Calculated properties

DFT-r2SCAN predicts that Ag6ZnF12 (R-3, No. 148) has an avg. on-site spring constant k of Ag of 132 N/m, an avg. on-site spring constant k of Zn of 169 N/m and an avg. on-site spring constant k of F of 65 N/m.